- B2HfO5 [P21/c]: SevenNet-0 (machine-learned potential) average volume per atom 8.6 A^3/atom